## MoW4 [C2/m], (110) facet, 12.7 Å slab
PBE results
surface energy: 3.49 J/m^2

## CoPd [Fd-3m], (001) facet, 7.5 Å slab
PW91 results
remark: doubtful: it includes the strain energy of another functional's geometry
surface energy: 1.81 J/m^2

## As2BaCoMn [I-4m2], (100) facet, 6.0 Å slab
PBE results
surface energy: 0.93 J/m^2

## niobium carbide [P63/mmc], (10-10) facet, 10.8 Å slab
PET-MAD-S 1.6 (machine-learned potential) results
surface energy: 2.79 J/m^2
experimental value: NbC (Fm-3m): mean surface energy = 2.35 J/m²

## orthorhombic nickel germanide, (001) facet, 5.7 Å slab
LDA results
remark: doubtful: it includes the strain energy of another functional's geometry
surface energy: 1.67 J/m^2

## NbO8Sc2Ta [Cmmm], (010) facet, 6.9 Å slab
MACE-MPA-0 (machine-learned potential) results
surface energy: 0.40 J/m^2

## Pb4SeSnTe4 [R3m], (11-20) facet, 4.5 Å slab
PBEsol results
surface energy: 0.26 J/m^2

## PdSn4 [Ccce], (110) facet, 8.6 Å slab
revPBE results
surface energy: 0.45 J/m^2

## hcp palladium [P63/mmc], (10-10) facet, 9.4 Å slab
PBE results
remark: doubtful: it includes the strain energy of another functional's geometry
surface energy: 1.36 J/m^2
experimental value: Pd (fcc, Fm-3m): mean surface energy = 2.1 J/m²

## Co2Pd [P-3m1], (10-10) facet, 9.1 Å slab
PBE results
surface energy: 1.85 J/m^2

## Ga2InP3 [P63mc], (10-10) facet, 6.8 Å slab
PBEsol results
surface energy: 0.64 J/m^2

## Ba2K5Sb3 [I4/mmm], (100) facet, 8.7 Å slab
r2SCAN+D3(BJ)-ATM results
remark: doubtful: it includes the strain energy of another functional's geometry
surface energy: 0.43 J/m^2

## fluorite-type strontium fluoride, (111) facet, 13.5 Å slab
PBEsol+D3(BJ) results
remark: doubtful: it includes the strain energy of another functional's geometry
surface energy: 0.60 J/m^2
experimental value: surface energy = 0.356 J/m² (single crystal, (111) face, cleavage)

## C2CrNb [P-6m2], (11-20) facet, 8.7 Å slab
r²SCAN results
remark: doubtful
surface energy: 2.77 J/m^2

## Mg2SnSiN4 [I-4], (100) surface, 4.7 Å film
PET-MAD-S 1.6 (machine-learned potential) results
surface energy: 1.75 J/m^2

## PdPtZn2 [Cmcm], (001) facet, 8.1 Å slab
PBE results
remark: doubtful: it includes the strain energy of another functional's geometry
surface energy: 1.34 J/m^2

## NiPt [R-3m], (10-10) facet, 5.4 Å slab
PBEsol results
surface energy: 2.29 J/m^2

## MoSi2-type Ti2Zn [I4/mmm], (001) facet, 5.4 Å slab
r²SCAN results
remark: doubtful: it includes the strain energy of another functional's geometry
surface energy: 2.68 J/m^2

## Al2NP [R-3m], (11-20) facet, 4.7 Å slab
SevenNet-0 (machine-learned potential) results
surface energy: 0.88 J/m^2

## C2CrTi [R-3m], (10-10) facet, 5.1 Å slab
PBEsol results
remark: doubtful: it includes the strain energy of another functional's geometry
surface energy: 3.33 J/m^2

## MgO2Zn [P3m1], (11-20) facet, 4.9 Å slab
r²SCAN results
remark: doubtful: it includes the strain energy of another functional's geometry
surface energy: 1.38 J/m^2

## B2 cobalt aluminide [Pm-3m], (110) facet, 10.0 Å slab
LDA results
remark: doubtful: it includes the strain energy of another functional's geometry
surface energy: 2.54 J/m^2

## Ge2N4Si [P21/m], (010) facet, 6.0 Å slab
PET-OMAD-S (machine-learned potential) results
surface energy: 2.24 J/m^2

## Cu5Zn2 [R-3m], (11-20) facet, 6.6 Å slab
PET-OMat-S (machine-learned potential) results
surface energy: 1.42 J/m^2

## NbP2Ta [Pc], (010) facet, 9.4 Å slab
PBEsol results
surface energy: 2.54 J/m^2

## InGa2Al3Sb6 [C2], (100) surface, 20.0 Å film
PBE results
surface energy: 0.53 J/m^2

## wurtzite magnesium oxide, (10-10) facet, 8.6 Å slab
SevenNet-0+D3(BJ) (machine-learned potential) results
surface energy: 1.62 J/m^2
experimental value: MgO (Fm-3m): mean surface energy = 1 J/m² (298 K, in vacuum)

## GeNiSi [F-43m], (110) facet, 5.9 Å slab
PBEsol results
surface energy: 1.23 J/m^2

## vacancy-ordered double perovskite Rb2TeCl6 [Fm-3m], (111) surface, 18.3 Å film
PBEsol results
remark: doubtful: it includes the strain energy of another functional's geometry
surface energy: 0.06 J/m^2

## Al3BP4 [Cm], (010) facet, 3.7 Å slab
MACE-MPA-0 (machine-learned potential) results
surface energy: 0.53 J/m^2

## BeNi [Pm-3m], (110) facet, 3.7 Å slab
SevenNet-0 (machine-learned potential) results
surface energy: 2.24 J/m^2

## LiMg2 [R32], (10-10) facet, 6.3 Å slab
PET-MAD-S 1.6 (machine-learned potential) results
surface energy: 0.74 J/m^2